Calculated properties

1. Ag₂ScLaF₈ (I4/mmm): r2SCAN+D3(BJ)-ATM atomic volume 14.1 Å^3/atom
2. LaCS (C2/m): DFT-r2SCAN atomic volume 22.5 Å^3/atom
3. GaBP2 (P-4m2): WC elastic stiffness coefficient c33 230.0 GPa, elastic stiffness coefficient c44 95.98 GPa, Poisson's ratio νH in the Hill approximation 0.224, HV (empirical estimate) 12.10 GPa, isotropic aggregate VP 7.741 km/s, vt (polycrystal) 4.617 km/s
4. ZnPb₄S₃Se₂ (I4mm): DFT-HSE06 atomic volume 26.5 Å^3/atom